Calculated properties

compound	space group	case	theory	remark	result
V₂In₂O₃S₃	C2, no. 5	+1.6% biaxial strain in the (001) plane	vdW-DF-C09	-	density of states within about 0.2 eV of the Fermi level 0.432 states/eV per atom; spin polarisation near the Fermi level 83.44 %; largest spin moment on one atom 1.798 μB
GeHfO₄	Cmmm, no. 65	-2.4% uniaxial strain along [001], other dimensions held	SevenNet-l3i5 (machine-learned potential)	-	energy relative to the unstrained cell 8.934 meV/atom; uniaxial stress, positive in tension -10.80 GPa
Pt₃Ti₃Ge₂Si	P3m1, no. 156	-1% biaxial strain in the (0001) plane	PBE+SOC	-	computed band gap 0.6 eV
Mo₃WNb₃	R3m, no. 160	+2% biaxial strain in the (0001) plane	DFT-LDA	-	density of states within about 0.2 eV of the Fermi level 0.818 states/eV per atom
ordered HgS₀.₅Te₀.₅	P-4m2, no. 115	+1.5% uniaxial strain along [001]	DFT (PBEsol)	-	energy relative to the unstrained cell 0.475 meV/atom; uniaxial stress, positive in tension 0.366 GPa
Mn₂PCl	P3m1, no. 156	spins ferromagnetic	DFT-LDA	-	net moment 1.5 μB per atom
In4Ga2As3Sb3	P3m1	-	DFT-LDA	doubtful: it includes the strain energy of another functional's geometry	energy of formation -0.1 eV per atom
Na₇AgO₄	R-3m, no. 166	-	DFT (PBEsol)	-	mean electron mass 0.46 electron masses
ordered GeS₀.₅Se₀.₂₅Te₀.₂₅	Pm, no. 6	+1% uniaxial strain along [100]	rev-vdW-DF2	-	volume 24 Å³ per atom
ordered Hf₀.₅Zr₀.₂₅Ti₀.₂₅O₂	Pmm2, no. 25	-1.5% uniaxial strain along [100]	PET-OMAD-S (machine-learned potential)	-	energy relative to the unstrained cell 2.598 meV/atom; uniaxial stress, positive in tension -3.987 GPa
NbOSe	Cmmm, no. 65	-	DFT (PBEsol)	-	lattice constant a 6.689 Å; lattice constant b 9.091 Å; lattice constant c 3.209 Å; density 6.394 g/cm³; mean distance to the nearest neighbour 2.217 Å
Cr₄C₃N	Pm-3m, no. 221	-	DFT (PBEsol)	not the ground state	volume 8 Å³ per atom